Computed values

Pd₂Si in P-62m (Fe₂P-type phase, stretched in the [10-10] direction under uniaxial stress conditions) was studied in r2SCAN (remark: past the first instability in r2SCAN), where its true axial stress σt under 5% tensile strain equals 5.14 GPa, its true axial stress σt under 7.5% tensile strain equals 7.05 GPa, its true axial stress σt under 10% tensile strain equals 8.69 GPa, its true axial stress σt under 12.5% tensile strain equals 9.33 GPa, its true axial stress σt under 15% tensile strain equals 10.1 GPa and its true axial stress σt under 17.5% tensile strain equals 11.1 GPa.